First-principles data

According to r²SCAN+U, Ga2VMoO6 (space group C2/c) (at 300 K) has a lattice contribution to the thermal conductivity along a within one grain of size 100 nm of 7.9 W/m-K, a κ_L ∥ b (within one 100 nm grain) of 6.1 W/m-K and an intragranular κ_lat along the c axis (grain size 100 nm) of 7.8 W/m-K.
At the DFT-r2SCAN level, Ag6TeO6 (space group R-3) (at 300 K) shows a lattice contribution to the thermal conductivity along a within one grain of size 100 nm of 1.3 W/m-K, a κ_L ∥ b (within one 100 nm grain) of 1.3 W/m-K and an intragranular κ_lat along the c axis (grain size 100 nm) of 0.80 W/m-K.